Calculated properties

HSE06 ΔSCF on r2SCAN+rVV10 geometries predicts that an F atom (bonded to Si of the surface; accepting an H bond from O) of reacted SiF4 (split into CH3F3Si (with CH3 from the slab, with no bond to the surface) and F (on Si)) on α-cristobalite SiO2(101) slab terminated by 2.4 Me3SiO and 2.4 OH groups per nm² of surface (coverage 0.61 per nm²) (remark: not checked against measurements; one of several forms of this termination; other products may be lower) has a core-level F 1s binding-energy shift (relative to F bonded to Si in gaseous SiF4) of -3.00 eV.